1. MoCuAl₂ intermetallic (space group P4/mmm): r2SCAN average DOS within approximately ±0.2 eV of the Fermi level 0.327 states/eV per atom, Fermi velocity averaged over the Fermi surface 5.446 10⁵ m/s, degree of spin polarisation around EF 35.07 %, largest atomic spin magnetic moment 0.567 μB
2. FePdPt2 (space group P4/mmm), +1.5% uniaxial strain along [110]: LDA net magnetic moment μ 1.04 Bohr magnetons per atom
3. Cu₃VS₃Se (space group R3m), -0.75% uniaxial strain parallel to [112̄0]: PET-OMat-S (machine-learned potential) volume per atom 20.3 Å^3/atom
4. Ga2O3 (space group Pnma), on the lattice of Sc2O3: PBEsol (remark: doubtful) long-wavelength refractive index n∞ averaged over polarisation directions 2.248; vs measured: unstrained Ga2O3 (β, C2/m): refractive index = 1.95 (at 589 nm)
5. Na4Ba3SrAs4 (space group P-43m): HSE06 incompressibility 28 GPa
6. SrGe₂Se₃ (space group P3̄m1): PET-OMat-S (machine-learned potential) Voigt–Reuss–Hill shear modulus 31.36 GPa, VRH-averaged elastic modulus E 77.87 GPa, stiffness matrix element C11 88.57 GPa, stiffness matrix element C12 24.17 GPa, stiffness matrix element C13 36.88 GPa, stiffness matrix element C33 79.12 GPa
7. zinc-blende BN, +3.6% uniaxial strain parallel to [001]: AM05 ΔE vs. the undeformed cell 16.79 meV/atom, uniaxial tensile stress (negative in compression) 26.11 GPa
8. Ti3Mg2 (space group R-3m): PBEsol+DMFT largest persistent d-electron local moment in the paramagnet 0.684 μB, largest instantaneous d-shell magnetic moment 1.852 μB, quasiparticle mass enhancement factor m*/mb 1.508
9. aluminum niobium oxide (AlNbO₄) (space group P2/c): r2SCAN electron effective mass 1.45 m_e
10. HfNiBi intermetallic (space group F4̄3m): SevenNet-0 (machine-learned potential) (remark: without LO-TO splitting) highest-frequency Γ mode without LO–TO splitting 170 cm^-1
11. Mo₃W₃Pt₂ intermetallic (space group C2): MACE-MPA-0 (machine-learned potential) Voigt–Reuss–Hill shear modulus 58.24 GPa, VRH-averaged elastic modulus E 161.5 GPa, maximum phonon frequency at Γ (simulation cell) 172.8 cm^-1, enthalpy of mixing ΔH_mix from the P2/m end members Mo₃Pt and W₃Pt -4.072 meV/atom, Poisson's ratio (Hill) 0.387, speed of sound (longitudinal, polycrystalline) 4.410 km s⁻¹
12. InGaNSb (space group Pmn21): r2SCAN average DOS within approximately ±0.2 eV of the Fermi level 0.246 states/eV per atom
13. CaNi₂PdZn₂ intermetallic (space group P3̄m1): HSE03 incompressibility 78 GPa
14. SnGe7C4 (space group P3m1): PET-MAD-S 1.6 (machine-learned potential) volume per atom 15.9 Å^3/atom
15. IrNiSn₄ intermetallic (space group P4/mmm): HSE06 incompressibility 112 GPa
16. Zr₄Rh₄AsP₃ (space group P4̄3m): PBEsol incompressibility 172 GPa
17. Al₅P₂As₃ (space group I4̄m2): MACE-MPA-0 (machine-learned potential) stiffness matrix element C44 53.23 GPa, Poisson's ratio (Hill) 0.311, empirically predicted hardness HV 5.812 GPa, speed of sound (longitudinal, polycrystalline) 6.676 km s⁻¹, vt (polycrystal) 3.499 km s⁻¹, Debye temperature from elastic constants 414.1 K
18. AlZn intermetallic (space group I4₁/amd): PET-OMAD-S (machine-learned potential) volume per atom 15.3 Å^3/atom
19. hafnium tin oxide (HfSnO₄) (space group I4̄m2), (110) in-plane biaxial strain of +1.6%: vdW-DF3-opt2 volume per atom 14.3 Å^3/atom
20. zinc-blende BeS (space group F-43m), +1.5% biaxial strain in the (001) plane: PBEsol calculated Eg^dir 5.458 eV
21. HfRuRhIn intermetallic (space group F4̄3m): PBEsol calculated energy band gap 0.00 eV
22. niobium molybdenum oxide (Nb₂MoO₈) (space group Cmm2): PBEsol calculated Eg^dir 1.743 eV
23. ZnPbSSe (space group P6̄m2): LDA (VWN) (remark: doubtful: the gap is so narrow that the bands may be crossed or inverted) calculated energy band gap 0.07 eV
24. YTeBr (space group P4/nmm): vdW-DF-C09 volume per atom 26.9 Å^3/atom